Compound	Space group	System	Functional	Remark	Result
(-111)-oriented monoclinic HfO2 after surface hydroxylation (2.3 × 10¹⁴ terminal and 2.3 × 10¹⁴ bridging OH groups/cm²)	-	O atom (bonded to C and Hf; one of 2 alike) of intact adsorbed Hf(OtBu)4, at a coverage of 0.57/nm²	r2SCAN ΔSCF on r2SCAN+rVV10 geometries	not checked against measurements	core-level O 1s binding-energy shift (relative to O bonded to C and Hf in gaseous Hf(OtBu)4) -0.75 eV; initial-state part of the O 1s shift (relative to O bonded to C and Hf in gaseous Hf(OtBu)4) 0.24 eV; final-state (screening) part of the O 1s shift (relative to O bonded to C and Hf in gaseous Hf(OtBu)4) -0.99 eV
(101)-oriented α-cristobalite SiO2 with a single-silanol surface concentration of 4.9 × 10¹⁴ cm⁻²	-	O atom (in C9H17N2O3Zr; bonded to 2 O) of the adsorbed product of the step O-Zr(C5H5)(NMe2)2* + O3 → O-Zr(NMe2)2(C5H5O3)* (earlier: ZrCp(NMe2)3 binds at O-H and loses NMe2 as HNMe2), at a coverage of 0.61/nm²	HSE06 ΔSCF on r2SCAN+rVV10 geometries	not checked against measurements; the product may have lower forms; less sure, as electrons probably drifted into a level that the hole pulls down	O 1s binding energy shift referenced to O bonded to 2 O in the free O3 molecule -7.01 eV
monoclinic ZrO2	P2_1/c	Sc_Zr–Si_Zr center, charge -1, atom: O with 1 Si at 1.65 Å, 1 Zr at 2.22 Å and 1 Sc at 2.31 Å, 1.7 Å from the defect	HSE06 ΔSCF on r2SCAN geometries	such values missed their lab check	O 1s core-level shift relative to the same site in the perfect crystal 0.47 eV; O 1s binding energy minus its site-averaged value in the defect-free lattice 0.22 eV
bixbyite In2O3	Ia-3	Ga_In–Mo_In center, charge +3, on the In site with 6 O at 2.13 to 2.23 Å, atom: O with 1 Mo at 1.81 Å and 2 In at 2.30 to 2.39 Å, 1.8 Å from the defect	PBEsol ΔSCF on r2SCAN geometries	such values missed their lab check	O 1s core-level shift relative to the perfect crystal 1.64 eV
β-phase Ga2O3(-201) with an amorphous Al2O3 overlayer	-	O atom (bonded to 2 Al at 1.78 to 1.83 Å and 1 Ga at 2.17 Å; 2.5 Å from the defect's centre; 0.9 Å into the amorphous Al2O3 from the interface) at an O vacancy (charge 0; 1.0 Å into the amorphous Al2O3 from the interface) in a stack	r2SCAN ΔSCF on HSE06 geometries	atoms' shifts narrowly missed their lab check; one small model of the interface; the glass has partly ordered	O 1s CLS vs. the same atom with the defect absent -0.15 eV
m-phase HfO2(001) on an amorphous SiO2 layer	-	O atom (bonded to 2 Si at 1.62 to 1.63 Å with an angle of 146°; 4.3 Å from the defect's centre; 3.6 Å into the amorphous SiO2 from the interface) at an O vacancy (charge +2; 6.2 Å into the amorphous SiO2 from the interface) in a stack	r2SCAN ΔSCF on HSE06 geometries	atoms' shifts narrowly missed their lab check; one small model of the interface; includes a wider rearrangement of the stack; atoms move off their sites; includes this model's interface dipole; not converged with the cell's size	O 1s core-level shift relative to the mean binding energy inside the defect-free monoclinic HfO2 2.33 eV
uncovered (110) face of tantalum	-	O atom (bonded to H and C, and to 2 Ta of the surface) of intact adsorbed EtOH, at a coverage of 0.81/nm²	PBEsol ΔSCF on r2SCAN+rVV10 geometries	not checked against measurements; at best metastable, as a reacted form is lower	core-level O 1s binding-energy shift (relative to O bonded to H and C in gaseous EtOH, after adding the adsorbate-free surface's work function) -0.14 eV
non-crystalline In–Ga–Zn oxide with [In]:[Ga]:[Zn] = 2:1:2	-	O atom (neighbours Zn at 1.88 Å (which has 4 O), Zn at 1.88 Å (4 O), In at 2.03 Å (5 O); 2.48 Å from the defect) at interstitial H (charge -1; as H on metal; nearest metals In at 1.8 Å, In at 2.0 Å, Zn at 2.4 Å, Zn at 2.7 Å and In at 3.2 Å)	LAK ΔSCF on r2SCAN geometries	not checked against measurements; a learned potential made the glass; usually not the lowest form at this charge; without the cell's charged background, about 0.2 eV higher per unit of positive charge	ΔEB(O 1s) with respect to the pristine-film O average -0.79 eV